DFT results

Compound & Space group & System & Method & Remark & Surface energy γ [J/m²] \\
\hline
orthorhombic CoGe (cobalt monogermanide) & Pnma, #62 & (100) slab, film thickness 5.4 Å & HSE06 & doubtful: it includes the strain energy of another functional's geometry & 0.8 \\
monoclinic Ca2SiO4 (dicalcium silicate) & C2/c, #15 & (001) slab, film thickness 14.9 Å & r2SCAN+rVV10 & doubtful: it includes the strain energy of another functional's geometry & 0.9 \\
monoclinic ScCr2Te4(001) surface & C2/m, #12 & film thickness 12.2 Å & HSE12s & doubtful: it includes the strain energy of another functional's geometry & 0.7 \\
VW4Si10 & Fmmm & (001) surface, 11.3 Å film & HISS & doubtful: it includes the strain energy of another functional's geometry & 2.8 \\
orthorhombic Co2Pd2Ni3(100) surface & Imm2, #44 & film thickness 3.9 Å & SevenNet-0 (machine-learned potential) & - & 2.0 \\
orthorhombic Cu2GeS2Te(100) surface & Imm2, #44 & film thickness 3.9 Å & r2SCAN & - & 0.3 \\
tetragonal Cd4SnS5(110) surface & I4/mmm, #139 & film thickness 10.9 Å & MACE-MPA-0 (machine-learned potential) & - & 0.2 \\
tetragonal SrScPd2Al(100) surface & I-4m2, #119 & film thickness 6.4 Å & HSE06 & doubtful: it includes the strain energy of another functional's geometry & 1.0 \\
monoclinic Zr3FeCu(100) surface & C2/m, #12 & film thickness 7.8 Å & PBEsol & - & 1.9 \\
orthorhombic SrPtO3(110) surface & Cmcm, #63 & film thickness 6.1 Å & PBEsol & - & 1.3 \\
tetragonal AgIn2AsSe2(100) surface & I-4m2, #119 & film thickness 8.5 Å & WC & doubtful: it includes the strain energy of another functional's geometry & 0.4 \\
MgTi4O8 & F-43m & (001) surface, 8.4 Å film & BEEF-vdW & doubtful: it includes the strain energy of another functional's geometry & 0.7 \\
tetragonal MoNi2Zn(110) surface & P4/mmm, #123 & film thickness 11.1 Å & PET-OMat-S (machine-learned potential) & - & 2.2 \\
TaPd3 & Pmmn & (100) surface, 6.8 Å film & rMS-RPBEl & doubtful: it includes the strain energy of another functional's geometry & 1.8 \\
hexagonal EuHgPb(10-10) surface & P6_3mc, #186 & film thickness 17.2 Å & HSE06 & doubtful: it includes the strain energy of another functional's geometry & 0.8 \\
trigonal CaMg2S3(10-10) surface & P-3m1, #164 & film thickness 9.8 Å & PET-MAD-S 1.6 (machine-learned potential) & - & 1.4 \\
rhombohedral Pb4CdS3Se2(11-20) surface & R3m, #160 & film thickness 4.2 Å & PBEsol & - & 0.2 \\
Ta3Mo & P21/m & (010) surface, 9.2 Å film & r2SCAN & - & 2.7 \\
orthorhombic TiMo3(010) surface & Cmmm, #65 & film thickness 11.2 Å & LDA & doubtful: it includes the strain energy of another functional's geometry & 3.0 \\
LaPbSbO6 & P312 & (11-20) surface, 5.5 Å film & r2SCAN+rVV10 & doubtful: it includes the strain energy of another functional's geometry & 1.2 \\
tetragonal Sr4PbSe5(100) surface & I4/m, #87 & film thickness 14.7 Å & PBEsol & - & 0.5 \\
trigonal Ga5AlN3As3(10-10) surface & P31m, #157 & film thickness 16.0 Å & vdW-DF-cx & doubtful: it includes the strain energy of another functional's geometry & -0.1 \\
rhombohedral sodium azide(10-10) surface & - & film thickness 6.3 Å & PET-OMat-S (machine-learned potential) & - & 0.3 \\
monoclinic RuBiO4(001) surface & P2_1/c, #14 & film thickness 3.7 Å & PBEsol & - & 0.6 \\